Simulation summary

Zr6TcAs2 [P-62m] | PBEsol | net moment 0.00 μB per atom
PbGeF6 [R-3] | HSE06 | calculated band gap 7.24 eV